| formula | space group | theory | result |
|---|---|---|---|
| La2Ni3AuSn4 intermetallic | P-4m2 | r2SCAN meta-GGA | 5d-projected electron count per Au site in the occupied bands 9.6; occupied Au 5d band centre relative to EF -5.20 eV; 5s-projected electron count per Sn site in the occupied bands 1.4; occupied Sn 5s band centre relative to EF -7.72 eV; 5p-projected electron count per Sn site in the occupied bands 2.9; occupied Sn 5p band centre relative to EF -2.93 eV |
| Hf4GaP | P4/mcc | r2SCAN meta-GGA | 5d-projected electron count per Hf site in the occupied bands 3.1; occupied Hf 5d band centre relative to EF -1.69 eV; 4s-projected electron count per Ga site in the occupied bands 1.0; occupied Ga 4s band centre relative to EF -6.79 eV; 4p-projected electron count per Ga site in the occupied bands 2.5; occupied Ga 4p band centre relative to EF -2.59 eV |
| lithium lead cadmium bromide (Li2PbCdBr6) | R3 | r2SCAN+rVV10 | 6s-projected electron count per Pb site in the occupied bands 2.0; VBM-referenced center of mass of the occupied Pb 6s partial DOS -6.30 eV; 6p-projected electron count per Pb site in the occupied bands 1.4; 4d-projected electron count per Cd site in the occupied bands 10; VBM-referenced center of mass of the occupied Cd 4d partial DOS -7.43 eV; 4p-projected electron count per Br site in the occupied bands 5.6 |
| yttrium tungsten telluride (Y6WTe2) | P-62m | r2SCAN+rVV10 | 5p-projected electron count per Te site in the occupied bands 4.5; occupied Te 5p band centre relative to EF -4.51 eV |
| Ge3Sb2O9 | P63/m | r2SCAN+rVV10 | 5p-projected electron count per Sb site in the occupied bands 1.4; VBM-referenced center of mass of the occupied Sb 5p partial DOS -3.61 eV; 2p-projected electron count per O site in the occupied bands 5.0; VBM-referenced center of mass of the occupied O 2p partial DOS -3.28 eV |
| LuCm3V4O16 | C222 | r2SCAN meta-GGA | 5d-projected electron count per Lu site in the occupied bands 1.1; VBM-referenced center of mass of the occupied Lu 5d partial DOS -3.36 eV; 4f-projected electron count per Lu site in the occupied bands 14; VBM-referenced center of mass of the occupied Lu 4f partial DOS -2.49 eV; number of electrons in occupied 6d states per curium atom 1.1; centre of the filled Cm 6d band with respect to the valence band maximum -3.36 eV |
| Cu5Au4 intermetallic | I4/mmm | r2SCAN meta-GGA | 3d-projected electron count per Cu site in the occupied bands 9.8; occupied Cu 3d band centre relative to EF -2.62 eV; 5d-projected electron count per Au site in the occupied bands 9.7; occupied Au 5d band centre relative to EF -4.85 eV |
| K2WO2F4 | C2/m | r2SCAN meta-GGA | 2p-projected electron count per F site in the occupied bands 5.6; VBM-referenced center of mass of the occupied F 2p partial DOS -4.21 eV |
| cesium magnesium phosphide (CsMgP) | P4/nmm | r2SCAN+rVV10 | 5p-projected electron count per Cs site in the occupied bands 5.9; VBM-referenced center of mass of the occupied Cs 5p partial DOS -9.38 eV; 3p-projected electron count per P site in the occupied bands 5.0; VBM-referenced center of mass of the occupied P 3p partial DOS -1.24 eV |
| Pt3Ga2Bi intermetallic | Cmcm | r2SCAN meta-GGA | 5d-projected electron count per Pt site in the occupied bands 9.0; occupied Pt 5d band centre relative to EF -3.60 eV; 4s-projected electron count per Ga site in the occupied bands 1.3; occupied Ga 4s band centre relative to EF -6.87 eV; 4p-projected electron count per Ga site in the occupied bands 2.0; occupied Ga 4p band centre relative to EF -3.95 eV |
| NiPd8Ag2 intermetallic | C2/m | r2SCAN meta-GGA | 3d-projected electron count per Ni site in the occupied bands 8.5; occupied Ni 3d band centre relative to EF -2.46 eV; 4d-projected electron count per Pd site in the occupied bands 9.3; occupied Pd 4d band centre relative to EF -2.42 eV; 4d-projected electron count per Ag site in the occupied bands 9.8; occupied Ag 4d band centre relative to EF -4.29 eV |
| InTe | Pm-3m | r2SCAN+rVV10 | 5s-projected electron count per In site in the occupied bands 1.6; occupied In 5s band centre relative to EF -4.10 eV; 5p-projected electron count per In site in the occupied bands 1.4; 5s-projected electron count per Te site in the occupied bands 1.8; occupied Te 5s band centre relative to EF -10.88 eV; 5p-projected electron count per Te site in the occupied bands 4.2 |
| Ba2La2MnW2O12 | R-3m | r2SCAN+U | 3d-projected electron count per Mn site in the occupied bands 5.1; VBM-referenced center of mass of the occupied Mn 3d partial DOS -2.47 eV; 5d-projected electron count per W site in the occupied bands 2.9; VBM-referenced center of mass of the occupied W 5d partial DOS -6.18 eV; 2p-projected electron count per O site in the occupied bands 4.9; VBM-referenced center of mass of the occupied O 2p partial DOS -4.19 eV |
| Eu(OH)2Cl | P21/m | r2SCAN meta-GGA | 1s-projected electron count per H site in the occupied bands 0.3; VBM-referenced center of mass of the occupied H 1s partial DOS -5.40 eV; 3p-projected electron count per Cl site in the occupied bands 5.5; VBM-referenced center of mass of the occupied Cl 3p partial DOS -1.46 eV |
| SrZn4Sn3 intermetallic | P4/mmm | r2SCAN meta-GGA | 3d-projected electron count per Zn site in the occupied bands 10; occupied Zn 3d band centre relative to EF -7.74 eV; 5s-projected electron count per Sn site in the occupied bands 1.7; occupied Sn 5s band centre relative to EF -7.80 eV; 5p-projected electron count per Sn site in the occupied bands 3.8; occupied Sn 5p band centre relative to EF -2.95 eV |
| nickel cobalt manganese selenide (NiCoMnSe3) | P21/m | r2SCAN+rVV10 | 4p-projected electron count per Se site in the occupied bands 4.6; occupied Se 4p band centre relative to EF -3.76 eV |